Pt7Pd2 (space group P-31m, #162)
functional: HSE06
remark: doubtful: it includes the strain energy of another functional's geometry
formation energy: 0.0 eV/atom

TiPt2Cu (space group P4/mmm)
functional: LDA
remark: doubtful: it includes the strain energy of another functional's geometry
formation energy: -0.7 eV/atom